Simulation summary

At the harmonic transition-state theory on r2SCAN+rVV10//rev-vdW-DF2 level, the reaction Me-amd* + O* → CH3NC(CH2)NCH3* + OH* on Ru(10-11) (Me-amd: N,N'-dimethylacetamidinate) (remark: the same calculation in rev-vdW-DF2 missed its lab check on barriers; the barrier may be too low, as DFT didn't follow the whole path) shows a log10 of the forward rate constant in s⁻¹ at 200 °C, per site at unit coverages of -0.3, a log10 of the forward rate constant in s⁻¹ at 300 °C, per site at unit coverages of 1.9, a log10 of the forward rate constant in s⁻¹ at 400 °C, per site at unit coverages of 3.5 and a lg(k_rev/s⁻¹) at 300 °C, site-normalised, unit coverages of 4.8.
According to harmonic transition-state theory on r2SCAN+rVV10//rev-vdW-DF2, the formation of Mo(CH₃C(O)CC(CH₃)O)(acac)* and OH* from Mo(acac)2* and O* on Mo(110) (acac: acetylacetonate) (remark: the same calculation in rev-vdW-DF2 missed its lab check on barriers; the barrier may be too low, as DFT didn't follow the whole path) has a log10 of the forward rate constant in s⁻¹ at 200 °C, per site at unit coverages of -4.8, a log10 of the forward rate constant in s⁻¹ at 300 °C, per site at unit coverages of -1.9, a log10 of the forward rate constant in s⁻¹ at 400 °C, per site at unit coverages of 0.2 and a lg(k_rev/s⁻¹) at 300 °C, site-normalised, unit coverages of 3.7.
At the harmonic transition-state theory on r2SCAN+rVV10//rev-vdW-DF2 level, the reaction B2* → 2 B* on Si-terminated CoSi2(111) (remark: the same calculation in rev-vdW-DF2 missed its lab check on barriers; the saddle has no imaginary mode on a rigid slab; the barrier may be too low, as DFT didn't follow the whole path) shows a log10 of the forward rate coefficient in s⁻¹ at 200 °C of -7.5, a log10 of the forward rate coefficient in s⁻¹ at 300 °C of -3.9, a log10 of the forward rate coefficient in s⁻¹ at 400 °C of -1.3 and a lg(k_rev/s⁻¹) at 300 °C, site-normalised, unit coverages of 3.3.
At the harmonic transition-state theory on r2SCAN+rVV10//rev-vdW-DF2 level, the decomposition of chemisorbed or physisorbed SiFCH₃ to surface-bound SiCH₃ and F on Co/Si-terminated CoSi(100) (remark: the same calculation in rev-vdW-DF2 missed its lab check on barriers; the slab's lower magnetic state isn't used) shows a log10 of the forward rate coefficient in s⁻¹ at 200 °C of 7.6, a log10 of the forward rate coefficient in s⁻¹ at 300 °C of 8.3, a log10 of the forward rate coefficient in s⁻¹ at 400 °C of 8.8 and a lg(k_rev/s⁻¹) at 300 °C, site-normalised, unit coverages of 10.1.
According to harmonic transition-state theory on RPBE//rev-vdW-DF2, the reaction Al(CH3)2* + TaI5* → Al(CH3)2I* + TaI4* on Al-terminated Al3Ta(110) (remark: a lower minimum lies just before the saddle; further bonds break past the saddle) has a log10 of the forward rate constant in s⁻¹ at 200 °C, per site at unit coverages of 11.4, a log10 of the forward rate constant in s⁻¹ at 300 °C, per site at unit coverages of 11.5 and a log10 of the forward rate constant in s⁻¹ at 400 °C, per site at unit coverages of 11.6.
According to harmonic transition-state theory on optB88-vdW//rev-vdW-DF2, the reaction Al(CH3)2Cl* → Al(CH3)2* + Cl* on Al-terminated θ-CuAl2(001) precovered with 15.7 Al per nm² (slab cell with a surface area of 1.46 nm²) (remark: the same calculation in rev-vdW-DF2 missed its lab check on clean surfaces' barriers; the surface itself rearranges) has a log10 of the forward rate coefficient in s⁻¹ at 200 °C of 10.5, a log10 of the forward rate coefficient in s⁻¹ at 300 °C of 11.0, a log10 of the forward rate coefficient in s⁻¹ at 400 °C of 11.4, a lg(k_rev/s⁻¹) at 300 °C, site-normalised, unit coverages of 11.2 and a log10 of the reactive sticking probability at 300 °C of 0.0.
According to harmonic transition-state theory on rev-vdW-DF2, the reaction CH2CCHCH* → CH2CCHC* + H* on Ir(111) (remark: this method missed its lab check on barriers) has a log10 of the forward rate coefficient in s⁻¹ at 200 °C of 9.0, a log10 of the forward rate coefficient in s⁻¹ at 300 °C of 9.7, a log10 of the forward rate coefficient in s⁻¹ at 400 °C of 10.2 and a lg(k_rev/s⁻¹) at 300 °C, site-normalised, unit coverages of 8.7.
At the harmonic transition-state theory on RPBE//rev-vdW-DF2 level, the reaction Mo((CH3)3CN)(NH3)* → Mo((CH3)3CN)(NH2)* + H* on Mo/N-terminated β-Mo2N(001) (remark: the program warned about an electronic state) shows a log10 of the forward rate coefficient in s⁻¹ at 200 °C of 10.0, a log10 of the forward rate coefficient in s⁻¹ at 300 °C of 10.5, a log10 of the forward rate coefficient in s⁻¹ at 400 °C of 10.8 and a lg(k_rev/s⁻¹) at 300 °C, site-normalised, unit coverages of -1.5.
According to harmonic transition-state theory on RPBE//rev-vdW-DF2, the RhH(PF₃)* → Rh(PF₃)* + H* step on the Si-terminated RhSi(011) slab (MnP prototype, axes b < a < c) has a log10 of the forward rate coefficient in s⁻¹ at 200 °C of 6.0, a log10 of the forward rate coefficient in s⁻¹ at 300 °C of 7.3, a log10 of the forward rate coefficient in s⁻¹ at 400 °C of 8.2 and a lg(k_rev/s⁻¹) at 300 °C, site-normalised, unit coverages of 8.7.
According to harmonic transition-state theory on rev-vdW-DF2, the reaction of RhCl* with H* forming Rh* and HCl* on Rh(111) (remark: this method missed its lab check on barriers; only an estimate, as no saddle converged) has a log10 of the forward rate constant in s⁻¹ at 200 °C, per site at unit coverages of -2.7, a log10 of the forward rate constant in s⁻¹ at 300 °C, per site at unit coverages of 0.2, a log10 of the forward rate constant in s⁻¹ at 400 °C, per site at unit coverages of 2.3 and a lg(k_rev/s⁻¹) at 300 °C, site-normalised, unit coverages of 11.8.
According to harmonic transition-state theory on r2SCAN+rVV10//rev-vdW-DF2, the decomposition of surface-bound HCOO to surface-bound HCO and oxygen adatom on Co(0001) (remark: the same calculation in rev-vdW-DF2 missed its lab check on barriers) has a log10 of the forward rate coefficient in s⁻¹ at 200 °C of 3.8, a log10 of the forward rate coefficient in s⁻¹ at 300 °C of 5.3, a log10 of the forward rate coefficient in s⁻¹ at 400 °C of 6.3 and a lg(k_rev/s⁻¹) at 300 °C, site-normalised, unit coverages of 7.1.
According to harmonic transition-state theory on r2SCAN+rVV10//rev-vdW-DF2, the reaction SiHF2* → SiHF* + F* on Si-terminated hexagonal MoSi2(10-11) (remark: the same calculation in rev-vdW-DF2 missed its lab check on barriers; the surface itself rearranges; a pose with a barely broken bond is lower) has a log10 of the forward rate coefficient in s⁻¹ at 200 °C of 11.2, a log10 of the forward rate coefficient in s⁻¹ at 300 °C of 11.5 and a log10 of the forward rate coefficient in s⁻¹ at 400 °C of 11.7.
According to harmonic transition-state theory on optB88-vdW//rev-vdW-DF2, the Al–C₂H₅ scission step Al[MeC(NMe)2](C₂H₅)* → Al[MeC(NMe)2]* + C₂H₅* on RhAl(110) (Al/Rh-terminated) (Me-amd: N,N'-dimethylacetamidinate) (remark: the same calculation in rev-vdW-DF2 missed its lab check on barriers) has a log10 of the forward rate coefficient in s⁻¹ at 200 °C of 5.9, a log10 of the forward rate coefficient in s⁻¹ at 300 °C of 7.3, a log10 of the forward rate coefficient in s⁻¹ at 400 °C of 8.3 and a lg(k_rev/s⁻¹) at 300 °C, site-normalised, unit coverages of 7.5.
At the harmonic transition-state theory on r2SCAN+rVV10//rev-vdW-DF2 level, the reaction SiHI* → SiI* + H* on Si-terminated TiSi(210) (axes b < c < a) (remark: the same calculation in rev-vdW-DF2 missed its lab check on barriers) shows a log10 of the forward rate coefficient in s⁻¹ at 200 °C of 8.7, a log10 of the forward rate coefficient in s⁻¹ at 300 °C of 9.6, a log10 of the forward rate coefficient in s⁻¹ at 400 °C of 10.2 and a lg(k_rev/s⁻¹) at 300 °C, site-normalised, unit coverages of 11.8.
At the harmonic transition-state theory on RPBE//rev-vdW-DF2 level, the surface reaction NH₂* + O* ⟶ NH* + OH* on the N/Ti-terminated TiN(100) slab shows a log10 of the forward rate constant in s⁻¹ at 200 °C, per site at unit coverages of 4.8, a log10 of the forward rate constant in s⁻¹ at 300 °C, per site at unit coverages of 6.1, a log10 of the forward rate constant in s⁻¹ at 400 °C, per site at unit coverages of 6.9 and a lg(k_rev/s⁻¹) at 300 °C, site-normalised, unit coverages of 11.4.
At the harmonic transition-state theory on RPBE//rev-vdW-DF2 level, NH₂* + O* → NH* + OH* over the Ni-terminated δ-Ni₂Si (100) surface (cell axes b < a < c) (remark: a lower minimum lies just before the saddle) shows a log10 of the forward rate constant in s⁻¹ at 200 °C, per site at unit coverages of 4.7, a log10 of the forward rate constant in s⁻¹ at 300 °C, per site at unit coverages of 6.3 and a log10 of the forward rate constant in s⁻¹ at 400 °C, per site at unit coverages of 7.4.
At the harmonic transition-state theory on r2SCAN+rVV10//rev-vdW-DF2 level, the reaction Ir(cyclo[CH2CH2CHCHCH2CHCHCH])(EtCp)* → Ir(EtCp)* + cyclo[CH2CH2CHCHCH2CHCHCH]* on Al/Ir-terminated IrAl(110) (remark: the same calculation in rev-vdW-DF2 missed its lab check on barriers) shows a log10 of the forward rate coefficient in s⁻¹ at 200 °C of 3.4, a log10 of the forward rate coefficient in s⁻¹ at 300 °C of 5.1, a log10 of the forward rate coefficient in s⁻¹ at 400 °C of 6.3 and a lg(k_rev/s⁻¹) at 300 °C, site-normalised, unit coverages of 0.2.
According to harmonic transition-state theory on optB88-vdW//rev-vdW-DF2, the Al(CH₃)₂Cl₂* + RuCl₃* → Ru(CH₃)Cl₃* + Al(CH₃)Cl₂* step on the (100) surface of RuAl with Al termination (remark: the same calculation in rev-vdW-DF2 missed its lab check on barriers; a bond is so stretched that an adsorbate may be little more than its pieces; the barrier may be far too high, as the path may not begin at the reactant's lowest pose; only an estimate, as no saddle converged) has a log10 of the forward rate constant in s⁻¹ at 200 °C, per site at unit coverages of 1.9, a log10 of the forward rate constant in s⁻¹ at 300 °C, per site at unit coverages of 3.8 and a log10 of the forward rate constant in s⁻¹ at 400 °C, per site at unit coverages of 5.1.
According to harmonic transition-state theory on optB88-vdW//rev-vdW-DF2, the elementary step CH₃CH(C)CH₃* → CH₃C(C)CH₃* + H* on the Al-terminated (110) surface of γ-TiAl (remark: the same calculation in rev-vdW-DF2 missed its lab check on barriers) has a log10 of the forward rate coefficient in s⁻¹ at 200 °C of 5.7, a log10 of the forward rate coefficient in s⁻¹ at 300 °C of 7.1, a log10 of the forward rate coefficient in s⁻¹ at 400 °C of 8.0 and a lg(k_rev/s⁻¹) at 300 °C, site-normalised, unit coverages of 5.4.
According to harmonic transition-state theory on rev-vdW-DF2, the reaction Ta((CH3)3CN)(N(CH3)2)* → Ta((CH3)3CN)* + N(CH3)2* on Si-terminated TaSi2(10-12) (remark: this method missed its lab check on barriers; the barrier may be too low, as DFT didn't follow the whole path) has a log10 of the forward rate coefficient in s⁻¹ at 200 °C of -0.2, a log10 of the forward rate coefficient in s⁻¹ at 300 °C of 1.9, a log10 of the forward rate coefficient in s⁻¹ at 400 °C of 3.4 and a lg(k_rev/s⁻¹) at 300 °C, site-normalised, unit coverages of 6.6.
At the harmonic transition-state theory on optB88-vdW//rev-vdW-DF2 level, Al(CH₃)Cl(a) → AlCl(a) + CH₃(a) on the nickel (111) surface (remark: the same calculation in rev-vdW-DF2 missed its lab check on barriers) shows a log10 of the forward rate coefficient in s⁻¹ at 200 °C of 7.9, a log10 of the forward rate coefficient in s⁻¹ at 300 °C of 8.6, a log10 of the forward rate coefficient in s⁻¹ at 400 °C of 9.1 and a lg(k_rev/s⁻¹) at 300 °C, site-normalised, unit coverages of 8.7.
At the harmonic transition-state theory on optB88-vdW//rev-vdW-DF2 level, SiH₃SiH₂SiH₂* dissociation to SiH₃SiH₂* + SiH₂* on Mo₅Si₃(110)-Si (remark: the same calculation in rev-vdW-DF2 missed its lab check on barriers; a bond is so stretched that an adsorbate may be little more than its pieces) shows a log10 of the forward rate coefficient in s⁻¹ at 200 °C of 8.2, a log10 of the forward rate coefficient in s⁻¹ at 300 °C of 9.0 and a log10 of the forward rate coefficient in s⁻¹ at 400 °C of 9.6.
At the harmonic transition-state theory on optB88-vdW//rev-vdW-DF2 level, the SiH₃Cl* ⟶ SiH₂Cl* + H* dissociation on the mixed Ru/Si-terminated (110) facet of RuSi (CsCl type) (remark: the same calculation in rev-vdW-DF2 missed its lab check on barriers; it probably has a faster way to split) shows a log10 of the forward rate coefficient in s⁻¹ at 200 °C of 10.4, a log10 of the forward rate coefficient in s⁻¹ at 300 °C of 10.9, a log10 of the forward rate coefficient in s⁻¹ at 400 °C of 11.3, a lg(k_rev/s⁻¹) at 300 °C, site-normalised, unit coverages of 10.0 and a log10 of the reactive sticking probability at 300 °C of 0.0.
At the harmonic transition-state theory on RPBE//rev-vdW-DF2 level, *CH₂CHC → *CHCHC + *H on Al₃Ti(110) (Al-terminated) shows a log10 of the forward rate coefficient in s⁻¹ at 200 °C of 0.2, a log10 of the forward rate coefficient in s⁻¹ at 300 °C of 2.6, a log10 of the forward rate coefficient in s⁻¹ at 400 °C of 4.2 and a lg(k_rev/s⁻¹) at 300 °C, site-normalised, unit coverages of 5.4.